Computed values

- WIrO4 [Cmmm], (010) surface, 6.7 Å film: r²SCAN mean distance to the nearest neighbour 1.965 Å, distance between the film's outermost nuclei 5.955 Å, shortest distance between two atoms 1.932 Å
- Pt2Cu3(110) [P42/m], 8.2 Å thick film: r²SCAN mean distance to the nearest neighbour 2.510 Å, distance between the film's outermost nuclei 7.201 Å, shortest distance between two atoms 2.438 Å
- Zr2Ti3Ge4(010) [P21/c], 10.3 Å thick film: r²SCAN mean distance to the nearest neighbour 2.608 Å, distance between the film's outermost nuclei 9.084 Å, shortest distance between two atoms 2.533 Å
- LaHg2(11-20) [P6/mmm], 7.5 Å thick film: r²SCAN mean distance to the nearest neighbour 3.098 Å, distance between the film's outermost nuclei 5.429 Å, shortest distance between two atoms 2.952 Å
- YMn2GeSi, (100)-cut slab, about 8 Å thick, with iron in place of the outermost manganese: PBEsol mean distance to the nearest neighbour 2.420 Å, height between the outermost atoms 6.080 Å, distance from a replaced site to the nearest atom of the rest of the film 2.244 Å
- SrSeO3(100) [P21/m], 8.4 Å thick film: r²SCAN mean distance to the nearest neighbour 1.867 Å, distance between the film's outermost nuclei 7.126 Å, shortest distance between two atoms 1.693 Å
- Zr4InC2S(11-20) [P-6m2], 8.4 Å thick film: r²SCAN mean distance to the nearest neighbour 2.375 Å, distance between the film's outermost nuclei 7.274 Å, shortest distance between two atoms 2.172 Å
- HfZr2CN2(110) [I4/mmm], 4.6 Å thick film: r²SCAN mean distance to the nearest neighbour 2.203 Å, distance between the film's outermost nuclei 2.364 Å, shortest distance between two atoms 2.183 Å
- PuGe3(111) [Pm-3m], 4.8 Å thick film: PBEsol (remark: not the ground state) mean distance to the nearest neighbour 2.843 Å, distance between the film's outermost nuclei 2.737 Å, shortest distance between two atoms 2.802 Å
- ScPtGe(001) [Pnma], 11.1 Å thick film: r²SCAN mean distance to the nearest neighbour 2.571 Å, distance between the film's outermost nuclei 9.756 Å, shortest distance between two atoms 2.460 Å
- ScPdIn2(001) [Cmcm], 3.6 Å thick film: r²SCAN mean distance to the nearest neighbour 2.840 Å, distance between the film's outermost nuclei 2.877 Å, shortest distance between two atoms 2.795 Å
- LaScNiP2 [P63mc], (10-10) surface, 13.8 Å film: r²SCAN mean distance to the nearest neighbour 2.531 Å, distance between the film's outermost nuclei 12.51 Å, shortest distance between two atoms 2.219 Å
- 1T-TaS2 [P-3m1], 2D sheet, 5-layer slab: r2SCAN+D3(BJ) mean distance to the nearest neighbour 2.465 Å, height between the outermost atoms 26.75 Å, mean spacing of the layers 5.929 Å
- MgAg2Cu(110) [Fm-3m], 11.1 Å thick film: r²SCAN mean distance to the nearest neighbour 2.700 Å, distance between the film's outermost nuclei 9.259 Å, shortest distance between two atoms 2.641 Å
- Bi4Sb2SeTe8 [Cm], 2D sheet, 2-layer slab: r2SCAN+D3(BJ) mean distance to the nearest neighbour 3.008 Å, height between the outermost atoms 18.06 Å, mean spacing of the layers 10.45 Å
- MgFe6Ge6(10-11) [P6/mmm], 11.3 Å thick film: PBEsol mean distance to the nearest neighbour 2.436 Å, distance between the film's outermost nuclei 10.40 Å, shortest distance between two atoms 2.293 Å
- CaPtAl2(11-20) [R3m], 6.5 Å thick film: r²SCAN mean distance to the nearest neighbour 2.603 Å, distance between the film's outermost nuclei 5.125 Å, shortest distance between two atoms 2.482 Å
- PdNi3 [R-3m], (11-20) surface, 7.7 Å film: PBEsol mean distance to the nearest neighbour 2.392 Å, distance between the film's outermost nuclei 6.805 Å, shortest distance between two atoms 2.324 Å
- Ta2Al3, (100) film, about 9 Å thick, with Cu for the outermost Al: PBEsol mean distance to the nearest neighbour 2.593 Å, height between the outermost atoms 7.790 Å, distance from a replaced site to the nearest atom of the rest of the film 2.406 Å
- Nb2Ni3Si [P63/mmc], (10-10) surface, 12.5 Å film: r²SCAN mean distance to the nearest neighbour 2.439 Å, distance between the film's outermost nuclei 11.01 Å, shortest distance between two atoms 2.310 Å
- LaPdBi2(101) [P4/nmm], 8.4 Å thick film: r²SCAN mean distance to the nearest neighbour 2.897 Å, distance between the film's outermost nuclei 8.077 Å, shortest distance between two atoms 2.714 Å
- YZr3 [P63/mmc], (0001) surface, 5.2 Å film: r²SCAN mean distance to the nearest neighbour 3.008 Å, distance between the film's outermost nuclei 3.520 Å, shortest distance between two atoms 2.913 Å
- Rb2CdF4(001) [I4/mmm], 6.9 Å thick film: HSE06 mean distance to the nearest neighbour 2.438 Å, distance between the film's outermost nuclei 4.393 Å, shortest distance between two atoms 2.197 Å
- CaCu4Zn4 [I4/m], (101) surface, 15.1 Å film: r²SCAN mean distance to the nearest neighbour 2.473 Å, distance between the film's outermost nuclei 14.07 Å, shortest distance between two atoms 2.343 Å
- MgV2Ir3(101) [P4/mmm], 8.2 Å thick film: r²SCAN mean distance to the nearest neighbour 2.470 Å, distance between the film's outermost nuclei 6.843 Å, shortest distance between two atoms 2.284 Å
- TiTaNbMo6(110) [Fmm2], 8.6 Å thick film: r²SCAN mean distance to the nearest neighbour 2.632 Å, distance between the film's outermost nuclei 7.334 Å, shortest distance between two atoms 2.496 Å
- YAgSe2(100) [P-421m], 16.6 Å thick film: HSE06 mean distance to the nearest neighbour 2.672 Å, distance between the film's outermost nuclei 16.66 Å, shortest distance between two atoms 2.518 Å
- BaVSn2F8(010) [P-1], 11.0 Å thick film: r²SCAN mean distance to the nearest neighbour 2.119 Å, distance between the film's outermost nuclei 9.714 Å, shortest distance between two atoms 2.013 Å
- Y3Zn2Al3(010) [Cmcm], 10.5 Å thick film: r²SCAN mean distance to the nearest neighbour 2.755 Å, distance between the film's outermost nuclei 8.366 Å, shortest distance between two atoms 2.534 Å
- Ni2Cu2Al3(11-20) [R3m], 6.7 Å thick film: r²SCAN mean distance to the nearest neighbour 2.408 Å, distance between the film's outermost nuclei 5.713 Å, shortest distance between two atoms 2.304 Å
- RbSrCl3 [Pnma], (001) surface, 11.4 Å film: r²SCAN mean distance to the nearest neighbour 2.926 Å, distance between the film's outermost nuclei 10.07 Å, shortest distance between two atoms 2.775 Å
- La4Y4Sc(001) [I4/mmm], 10.1 Å thick film: r²SCAN mean distance to the nearest neighbour 3.424 Å, distance between the film's outermost nuclei 7.682 Å, shortest distance between two atoms 3.302 Å